DFT results

r2SCAN meta-GGA predicts that Zr4Rh4BiSb3 in P-43m, No. 215 (remark: doubtful) has a static dielectric constant of 22. DFT-LDA gives barium fluorotitanate in Fm-3m, No. 225 a calculated smallest direct gap of 5.128 eV.